crystal & case & theory & remark & cross section for momentum transfer at an energy of 100 eV [Å²] & cross section for momentum transfer at an energy of 300 eV [Å²] & cross section for momentum transfer at an energy of 1000 eV [Å²] & cross section for momentum transfer at an energy of 3000 eV [Å²] \\
\hline
an isolated pair of neutral Sn and Ta atoms & lowest electronic state found, classical scattering by the repulsive part of the potential, by centre-of-mass energy & scalar-relativistic r²SCAN & not checked against measurements & 5.53 & 3.57 & 2.05 & 1.15 \\